Calculated properties

## fluorinated monoclinic HfO2(001), with 7.6 bridging F per nm², F atom (bonded to C; F-C 1.37 Å; one of 3 alike) of intact adsorbed hexafluoroacetylacetone (enol), coverage 0.95 per nm²
r2SCAN+rVV10 results
remark: one of several forms of this termination; the surface is metastable, as it has a lower form; at best metastable, as a reacted form is lower
z − z(top heavy atom of the adsorbate-free surface): 1.2 Å